DFT results

hybrid DFT (HSE06) gives C_As in ordered Ga0.875Al0.125As [F-43m, no. 216] (ordered alloy, 16e Wyckoff site, mixed Al1Ga3 coordination shell, average bond length 2.45 Å) a nearest-neighbour C–Al distance, charge state -1 of 2.02 angstrom and a C dopant offset from the lattice site at q = -1 of 0.03 angstrom.